Calculated properties

compound & symmetry & functional & result \\
\hline
intermetallic Pt$_3$Rh & Cmmm & r²SCAN & theoretical density 19.16 g/cm^3; avg. NN distance r$_{NN}$ 2.762 Å; unit-cell parameter a 5.526 Å; b-axis length 7.813 Å; cell length c 2.762 Å; mean bond length between the Rh site and its 12 nearest neighbours 2.763 Å \\
intermetallic MnCo$_4$InGa$_2$ & Pmmm & PBEsol & theoretical density 9.286 g/cm^3; avg. NN distance r$_{NN}$ 2.439 Å; unit-cell parameter a 2.945 Å; b-axis length 4.076 Å; cell length c 8.118 Å; mean bond length between the Ga site and its 14 nearest neighbours 2.678 Å \\
sodium lithium thallium iodide (NaLi$_2$TlI$_4$) & Cmmm & r²SCAN & theoretical density 4.536 g/cm^3; avg. NN distance r$_{NN}$ 3.189 Å; unit-cell parameter a 9.252 Å; b-axis length 13.01 Å; cell length c 4.557 Å; mean bond length at the Na site for 6-fold coordination 3.128 Å \\
full-Heusler TiFe$_2$Ge & - & r²SCAN & theoretical density 8.177 g/cm^3; avg. NN distance r$_{NN}$ 2.483 Å; unit-cell parameter a 5.735 Å; mean bond length between the Fe site and its 8 nearest neighbours 2.483 Å \\
lutetium niobate (LuNbO$_4$) & P2/c & r²SCAN & theoretical density 7.797 g/cm^3; avg. NN distance r$_{NN}$ 1.960 Å; unit-cell parameter a 5.050 Å; b-axis length 5.358 Å; cell length c 5.246 Å; lattice parameter β (conventional cell) 95.30 degrees \\
sodium barium arsenide (NaBaAs) & P-6m2 & PBEsol & theoretical density 4.314 g/cm^3; avg. NN distance r$_{NN}$ 3.050 Å; unit-cell parameter a 4.825 Å; cell length c 4.492 Å; mean bond length between the Na site and its 3 nearest neighbours 2.785 Å \\
Ag$_2$CdSiSe$_4$ & Pmn2$_1$ & HSE06 & theoretical density 5.382 g/cm^3; avg. NN distance r$_{NN}$ 2.417 Å; unit-cell parameter a 8.111 Å; b-axis length 7.383 Å; cell length c 6.927 Å; average Se nearest-neighbor distance 2.287 Å \\
ordered Hf$_{0.75}$Ti$_{0.25}$C & Pmmm & r²SCAN & theoretical density 10.99 g/cm^3; avg. NN distance r$_{NN}$ 2.265 Å; unit-cell parameter a 3.231 Å; b-axis length 4.573 Å; cell length c 6.458 Å; mean bond length between the Ti site and its 6 nearest neighbours 2.261 Å \\
intermetallic CoAl$_2$ & Cmcm & r²SCAN & theoretical density 4.949 g/cm^3; avg. NN distance r$_{NN}$ 2.482 Å; unit-cell parameter a 3.376 Å; b-axis length 11.60 Å; cell length c 3.869 Å; mean bond length between the Co site and its 12 nearest neighbours 2.623 Å \\
Bi3InSe3Te3 & R3m & r2SCAN+D3(BJ) & theoretical density 7.280 g/cm^3; avg. NN distance r$_{NN}$ 2.948 Å; unit-cell parameter a 4.239 Å; cell length c 59.88 Å; mean bond length between the In site and its 6 nearest neighbours 3.000 Å \\
ordered In$_{0.5}$Ga$_{0.5}$Bi & Pmm2 & PBEsol & theoretical density 9.314 g/cm^3; avg. NN distance r$_{NN}$ 3.052 Å; unit-cell parameter a 5.582 Å; b-axis length 5.703 Å; cell length c 3.374 Å; mean bond length between the Bi site and its 6 nearest neighbours 3.166 Å \\
Ba3PdO4 & I4/mmm & r²SCAN & theoretical density 6.666 g/cm^3; avg. NN distance r$_{NN}$ 2.305 Å; unit-cell parameter a 6.393 Å; cell length c 7.100 Å; mean bond length between the Pd site and its 4 nearest neighbours 2.038 Å \\
Sb$_3$Se$_2$ & I4/mmm & rVV10 & theoretical density 6.227 g/cm^3; avg. NN distance r$_{NN}$ 2.987 Å; unit-cell parameter a 3.942 Å; cell length c 17.96 Å; average distance from the Sb site to its first coordination shell 3.489 Å \\
Ta$_2$Ru$_2$CN$_3$ & Pmm2 & r²SCAN & theoretical density 12.44 g/cm^3; avg. NN distance r$_{NN}$ 2.163 Å; unit-cell parameter a 2.914 Å; b-axis length 5.679 Å; cell length c 4.985 Å; mean bond length between the Ru site and its 6 nearest neighbours 2.213 Å \\
SrCaPb2O6 & Pmc21 & r²SCAN & theoretical density 7.448 g/cm^3; avg. NN distance r$_{NN}$ 2.221 Å; unit-cell parameter a 8.271 Å; b-axis length 5.763 Å; cell length c 5.969 Å; mean bond length between the Pb site and its 6 nearest neighbours 2.179 Å \\
Ge$_5$Sn & P3m1 & r²SCAN & theoretical density 5.365 g/cm^3; avg. NN distance r$_{NN}$ 2.487 Å; unit-cell parameter a 4.126 Å; cell length c 10.12 Å; mean bond length between the Sn site and its 4 nearest neighbours 2.596 Å \\